Calculated properties

| Crystal | Space group | Theory | Frequency of the lowest Γ-point optical mode (negative values denote imaginary frequencies) [1/cm] |
|---|---|---|---|
| trigonal Sc2Ge2O5 | P-3m1 | rVV10 | -149.8 |